First-principles data

When RbGaGeBr2Cl4 in C2 is calculated with PBEsol+D3(BJ) (remark: doubtful: it includes the strain energy of another functional's geometry), the ΔH_mix relative to RbGaGeBr6 (P312) and RbGaGeCl6 (P312) is -1.898 meV/atom.